m-hafnium oxide, oxygen–silicon defect pair (O_i–Si_Hf), charge -1, spin 1/2, about C1 symmetry, nucleus: Hf with 7 O at 2.06 to 2.20 Å, 2.14 Å from the atom with the most spin
functional: PBEsol on HSE06 geometries
remark: this charge is never the stable one
net spin on the atom (in its Voronoi cell): 0.003 electrons

CH3C(CH)CH* dissociation into CH3CCH* and CH* on Mo(321)
functional: r²SCAN+rVV10//rev-vdW-DF2
remark: not checked against measurements
reaction energy (each species adsorbed separately): -0.56 eV